Simulation summary

Within HSE06, the Mn_Si defect in 4H-SiC in P6_3mc, hexagonal (4H polytype, charge +1, spin 1, on the hexagonal site of Si, about C3v symmetry, nucleus: C with 3 Si at 1.90 Å and 1 Mn at 1.92 Å, 1.92 Å from the atom with the most spin, mean of 4 alike) (remark: may be spin-contaminated) is found to have a ¹³C hyperfine A-tensor eigenvalue closest to zero of -23.2 MHz, a ¹³C hyperfine principal value A2 (intermediate in magnitude) of -23.5 MHz, a largest-magnitude principal component of the carbon-13 HFC tensor of -41.3 MHz and a core-polarization correction to the ¹³C Fermi-contact hyperfine coupling of 10.9 MHz. Within HSE06, Cu on C's site in C in Fd-3m (charge -1, spin 1, about C2v symmetry, nucleus: C with 4 C at 1.53 to 1.55 Å, 3.93 Å from the atom with the most spin, mean of 2 alike) is found to have a ¹³C hyperfine A-tensor eigenvalue closest to zero of 11.6 MHz, a ¹³C hyperfine principal value A2 (intermediate in magnitude) of 11.6 MHz, a largest-magnitude principal component of the carbon-13 HFC tensor of 17.2 MHz and a core-polarization correction to the ¹³C Fermi-contact hyperfine coupling of -1.67 MHz. Within HSE06, the (B_Si + C_Si) complex in β-Si3N4 (charge +1, spin 1, about Cs symmetry, nucleus: C with 3 N at 1.37 to 1.39 Å, part of the defect, 2.85 Å from the atom with the most spin) is found to have a ¹³C hyperfine A-tensor eigenvalue closest to zero of -0.11 MHz, a ¹³C hyperfine principal value A2 (intermediate in magnitude) of -0.14 MHz, a largest-magnitude principal component of the carbon-13 HFC tensor of 1.83 MHz and a core-polarization correction to the ¹³C Fermi-contact hyperfine coupling of 0.09 MHz. Within HSE06, the C_O defect in ferroelectric orthorhombic HfO2 (charge +1, spin 1/2, on the O site with 4 Hf at a mean 2.18 Å, about C1 symmetry, nucleus: C with 1 O at 1.44 Å and 4 Hf at 2.22 to 2.51 Å, part of the defect and with the most spin) (remark: the electron may be partly the host's own) is found to have a ¹³C hyperfine A-tensor eigenvalue closest to zero of -5.78 MHz, a ¹³C hyperfine principal value A2 (intermediate in magnitude) of -10.3 MHz, a largest-magnitude principal component of the carbon-13 HFC tensor of 181 MHz and a core-polarization correction to the ¹³C Fermi-contact hyperfine coupling of -72.6 MHz.